## ZrBr2 (P63/mmc)
HSE06+D3 results
formation energy: -1.49 eV atom⁻¹
lab value: ZrBr2 (phase not stated): formation enthalpy = -418 kJ/mol

## Mg2Zr3N5(40-3) slab (C2/m)
DFT-r2SCAN results
vacuum work function: 2.37 eV

## Ba3Lu2H2O5 (P4/nmm)
HSEsol results
volume: 16.8 Å3/atom

## InGaN2 (P-4m2)
DFT-HSE06 results
volume: 13.3 Å3/atom